Calculations on the etch step (*Si)2(*SiH)Si• + HF(g) → (*Si)2(*SiH)SiF + H(g) (the dangling bond taking F from HF) on Si(100)-(2×1), with one H on each dimer atom (1.18 nm² cell) with r2SCAN+rVV10 yield a ΔE_ZPE (separated reactants → separated products) of -0.18 eV.
Calculations on the reaction N-H* + SiMe2Cl2 → N-SiMe2Cl* + HCl (first ligand exchange) on β-Si3N4(0001) terminated with 6.0 NH2 and 6.0 NH groups per nm² (1.50 nm² cell) with r2SCAN+rVV10 (remark: other bonds change too) yield a ZPE contribution to ΔE_rxn (separated products relative to separated reactants) of -0.12 eV.
Calculations on the reaction O-H* + O-Ti(NEt2)3* → (O)2Ti(NEt2)2* + HNEt2 (later ligand exchange; following O-H* + Ti(NEt2)4 → O-Ti(NEt2)3* + HNEt2; the grafted Ti is bonded to one O of the surface) on hydroxylated anatase TiO2(001), OH_t density = 4.7 nm⁻² (t = terminal) (1.28 nm² cell) with r2SCAN+rVV10 (remark: may be largely strain) yield a change in the reaction energy on including ZPE, with the products fully separated of 0.02 eV.
Calculations on the reaction Ge-Ge + H2S → Ge-SH + H-Ge of one molecule with one Ge-Ge bond in GeSe with an amorphous structure (at one 2.59 Å bond picked for a low transition state, with the attacked Ge bonded to 3 Se and 1 Ge, and the leaving Ge to 2 Se and 2 Ge at angles of 95°, 100° and 168° to the bond) with r2SCAN+rVV10 (remark: a learned potential made the glass; other bonds change too) yield a ΔZPE of reaction (vs. free molecule + bare glass) of 0.04 eV.
Calculations on the etch step (*Ge)GeI3 → *GeI + GeI2(g) (GeI2 leaving; once the site has reacted with 2 HI) on Ge(111) covered by 1 ML H (one per top Ge atom) (1.25 nm² cell) with r2SCAN+rVV10 yield a ZPE correction to the reaction energy with products fully separated of -0.02 eV.
With r2SCAN+rVV10, we obtain for the reaction Nb-O + HBr → Nb-Br + H-O of one molecule with one Nb-O bond in Nb2O5 with an amorphous structure (at one 2.09 Å bond picked for a low transition state, with the attacked Nb bonded to 5 O, and the leaving O to 2 Nb at an angle of 127° to the bond) (remark: a learned potential made the glass; other bonds change too; the molecule falls apart with no barrier; the attacked bond doesn't fully break) a ΔZPE of reaction (vs. free molecule + bare glass) of 0.15 eV.
Calculations on the etch step SOCl2(g) → Cl (on 2 La) + SOCl (on 1 La and 1 O), with the surface's La-O formed (SOCl2 breaking its S-Cl bond) on bare hexagonal La2O3(0001) (1.20 nm² cell) with r2SCAN+rVV10 yield a zero-point energy correction to the reaction energy relative to the separated reactants of 0.07 eV.
Calculations on the ligand transfer Cl* + H(Me2amd) → Me2amd* + HCl (Me2amd = N,N'-dimethylacetamidinate), which hands Me2amd to a top Co atom (originally bonded to 5 Cl) on (10-14) surface of CoCl2 (1.49 nm² cell) with r2SCAN+rVV10 (remark: the product has a lower form) yield a ZPVE correction to ΔE_rxn (separated products relative to separated reactants) of -0.12 eV.